According to LAK on r²SCAN geometries, a Zn atom (bonded to 4 O; 2.95 Å from the defect) at an O vacancy holding one H (charge -1; as H on metal; the missing O was bonded to 1 Ga and 2 Zn; nearest metals Ga at 1.5 Å, Zn at 1.5 Å, Zn at 1.9 Å, Zn at 3.1 Å and Zn at 3.2 Å) in amorphous Ga-Zn-O with Ga:Zn = 1:5 (remark: such values missed their lab check; a learned potential made the glass; it may ionize in a larger cell; metals trap two of the electrons, and in HSE06 such forms are almost never as stable as charge +1) has a ⁶⁷Zn quadrupole coupling constant (C_Q) of -31.5 MHz.